Ge hopping along Si¹⁺-Sn(for Si²⁺)-O at a Si(110)/SiO2 interface, model D (entry 71: Si-Si 2.49 Å, Si-O-Si 163°) at +2.0% strain by DFT-HSE06 -> energy of formation relative to the atom in the silicon crystal 2.86 eV, energy difference for the hop (final minus initial) -1.32 eV
Σ = 5 (310) copper grain boundary with sulfur segregated to the tight substitutional site by r2SCAN (on a learned potential's structure) -> specific resistance 0.7978 fΩ m²